Calculated properties

Within PBE, a Ta₄NbC₅(100) slab (C2/m, no. 12) (4.6 Å thin film) is found to have a calculated bandgap of 0.00 eV.